First-principles data

SiO2 (silicon(IV) oxide) [C2], F_O (site 3 of 5), 1-in-16 replacement; DFT-PBEsol (remark: doubtful); substitutional energy: 2.98 eV